First-principles data

TiCo4Al3 [P4/mmm], +2.4% biaxial strain in the (110) plane, other dimensions held; DFT-PBEsol; energy relative to the unstrained cell: 17.15 meV/atom; mean in-plane stress, positive in tension: 9.642 GPa
Bi4SSeTe4 [R3m, rhombohedral], -1% [11-20] uniaxial strain; r2SCAN+rVV10; energy relative to the unstrained cell: 0.602 meV/atom; uniaxial stress, positive in tension: -0.588 GPa
simple cubic elemental silicon, biaxially strained by +0.75% in the (001) plane; PET-MAD-S 1.6 (machine-learned potential); energy relative to the unstrained cell: 1.456 meV/atom; mean in-plane stress, positive in tension: 1.939 GPa
In4Al3NAs6 [R3m, rhombohedral], +4.5% biaxial strain parallel to (0001), zero out-of-plane strain; PET-OMAD-S+D3(BJ) (machine-learned potential); energy relative to the unstrained cell: 42.34 meV/atom; mean in-plane stress, positive in tension: 5.912 GPa